Calculated properties

## bixbyite In2O3 (Ia-3), N on O's site next to Si on In's site, charge +1, spin 1/2, on the In site with 6 O at a mean 2.19 Å, about C1 symmetry
DD-PBE0 on HSE06 geometries results
remark: this charge is never the stable one
total spin-up minus spin-down population of the In atoms: -0.02 electrons
total spin-up minus spin-down population of the N atoms: 0.91 electrons
total spin-up minus spin-down population of the O atoms: 0.11 electrons
total spin-up minus spin-down population of the Si atoms: 0.00 electrons

## indium phosphide InP, V<sub>In</sub>-V<sub>P</sub> pair, spin-1/2 center with charge +1, near-Cs symmetry
DD-PBE0 on HSE06 geometries results
total spin-up minus spin-down population of the In atoms: 0.05 electrons
total spin-up minus spin-down population of the P atoms: 0.95 electrons